crystal & symmetry & case & functional & result \\
\hline
barium titanium ruthenium oxide (Ba$_2$TiRuO$_6$) & P4/mmm, no. 123 & phosphorus at the oxygen position (next to 2 Ru), sublattice concentration 1/18 & r²SCAN & cell length a 4.047 Å; cell parameter along the c axis 8.089 Å; average distance from the dopant site to its 2 nearest neighbors 2.059 Å; per-atom volume change ΔV/V$_0$ 4.116 % \\
CoNi3 & Imm2 & (100) surface, 7.3 Å film & LDA & work function 4.37 eV \\